Computed values

crystal & case & theory & remark & polarisation switching barrier [meV per formula unit] \\
\hline
wz-GaN:Ca,Si with 4.17% Ca and 4.17% Si as percentages of all cation sites & stress-free, single Ga$_{44}$Ca$_{2}$Si$_{2}$N$_{48}$ special quasirandom structure, lowest-barrier path found without constraints for polarization reversal in 48 formula units & r2SCAN & not checked against measurements & 106.5 \\
polar orthorhombic (Pca21) Hf0.25Zr0.75O2 & stress-free, one quasi-random Zr24Hf8O64 cell, uniform polarization reversal with the polar and spacer layers swapping roles & r2SCAN & not checked against measurements; another path to the same state is lower & 73.9 \\
wurtzite GaN with La on 8.33% of the cation sites & (0001) film at +3% biaxial strain, one quasi-random Ga44La4N48 cell, uniform polarization reversal through the layered hexagonal structure & HSE06 on r2SCAN+rVV10 geometries & not checked against measurements & 398.1 \\
wz-AlN:Zn,W with 6.25% Zn and 2.08% W as percentages of all cation sites & stress-free, single Al$_{44}$Zn$_{3}$WN$_{48}$ special quasirandom structure, lowest-barrier path found without constraints for polarization reversal in 48 formula units & HSE06 on r2SCAN+rVV10 geometries & not checked against measurements & 73.3 \\